First-principles data

r2SCAN+rVV10 run on Na3VSe4 [P-43m] finished: V 3d electron count per atom (filled states) = 3.7, vanadium 3d band centre (filled states only, valence band top at zero) = -1.75 eV, Se 4p electron count per atom (filled states) = 4.8, selenium 4p band centre (filled states only, valence band top at zero) = -1.26 eV
r2SCAN+rVV10 run on Ba12Pt5Au [C2/m] finished: Ba 5p electron count per atom (filled states) = 6.0, occupied Ba 5p band center relative to the Fermi level = -14.22 eV, Pt 5d electron count per atom (filled states) = 9.5, occupied Pt 5d band center relative to the Fermi level = -3.03 eV, Au 5d electron count per atom (filled states) = 9.8, occupied Au 5d band center relative to the Fermi level = -4.97 eV
r2SCAN run on MgNiIrSn [I-4m2] finished: Ni 3d electron count per atom (filled states) = 9.0, occupied Ni 3d band center relative to the Fermi level = -1.93 eV, Ir 5d electron count per atom (filled states) = 8.4, occupied Ir 5d band center relative to the Fermi level = -2.96 eV, Sn 5s electron count per atom (filled states) = 1.4, occupied Sn 5s band center relative to the Fermi level = -8.93 eV
r2SCAN run on PdV2O6 [C2/c] finished: Pd 4d electron count per atom (filled states) = 8.4, palladium 4d band centre (filled states only, valence band top at zero) = -2.31 eV, V 3d electron count per atom (filled states) = 2.9, vanadium 3d band centre (filled states only, valence band top at zero) = -4.71 eV, O 2p electron count per atom (filled states) = 4.7, oxygen 2p band centre (filled states only, valence band top at zero) = -4.00 eV
r2SCAN run on AgIrCl2F4 [C2/m] finished: F 2p electron count per atom (filled states) = 5.5, occupied F 2p band center relative to the Fermi level = -4.41 eV
r2SCAN+U run on Ni3PtO6 [P2_1/c] finished: Ni 3d electron count per atom (filled states) = 8.1, occupied Ni 3d band center relative to the Fermi level = -3.37 eV, Pt 5d electron count per atom (filled states) = 7.4, occupied Pt 5d band center relative to the Fermi level = -4.36 eV, O 2p electron count per atom (filled states) = 5.0, occupied O 2p band center relative to the Fermi level = -3.79 eV
r2SCAN+rVV10 run on Pd3PtIn2Te6 [P-3m1] finished: Pd 4d electron count per atom (filled states) = 9.2, occupied Pd 4d band center relative to the Fermi level = -3.85 eV, Pt 5d electron count per atom (filled states) = 8.9, occupied Pt 5d band center relative to the Fermi level = -4.05 eV, In 5s electron count per atom (filled states) = 1.6, occupied In 5s band center relative to the Fermi level = -4.73 eV
r2SCAN run on Sr2InSn5 [Immm] finished: Sn 5p electron count per atom (filled states) = 2.8, occupied Sn 5p band center relative to the Fermi level = -2.60 eV
r2SCAN run on La6UO12 [R-3] finished: U 5f electron count per atom (filled states) = 2.4, uranium 5f band centre (filled states only, valence band top at zero) = -1.73 eV, O 2p electron count per atom (filled states) = 4.7, oxygen 2p band centre (filled states only, valence band top at zero) = -1.43 eV
r2SCAN+rVV10 run on C26H32N2NiO2S4 [P-1] finished: N 2p electron count per atom (filled states) = 3.5, nitrogen 2p band centre (filled states only, valence band top at zero) = -4.18 eV, H 1s electron count per atom (filled states) = 0.7, hydrogen 1s band centre (filled states only, valence band top at zero) = -6.04 eV, Ni 3d electron count per atom (filled states) = 8.8, nickel 3d band centre (filled states only, valence band top at zero) = -1.03 eV
r2SCAN+rVV10 run on PbPmInBr6 [P-31c] finished: In 5p electron count per atom (filled states) = 0.8, Br 4p electron count per atom (filled states) = 5.4, bromine 4p band centre (filled states only, valence band top at zero) = -2.40 eV
r2SCAN+rVV10 run on C4H10N12O8 [C2/c] finished: N 2p electron count per atom (filled states) = 2.8, nitrogen 2p band centre (filled states only, valence band top at zero) = -5.09 eV